a-InGaZnO$_{4}$ (cooling rate 3 K/ps), Zn atom (bonded to 5 O; 3.77 Å from the defect) at an O vacancy holding one H (charge -1; as H on metal; the missing O was bonded to 3 In; nearest metals In at 1.6 Å, In at 2.1 Å, In at 2.2 Å, Ga at 2.9 Å and Ga at 3.5 Å) | r2SCAN meta-GGA (remark: not checked against measurements; a learned potential made the glass; metals trap two of the electrons, and in HSE06 such forms are almost never as stable as charge +1; without the cell's charged background, about 0.2 eV higher per unit of positive charge; with the core hole its sign may differ) | initial-state Zn 1s binding-energy shift (relative to its element's mean in the defect-free film): -0.16 eV | initial-state Zn 1s binding-energy shift (relative to the same atom without the defect): 0.11 eV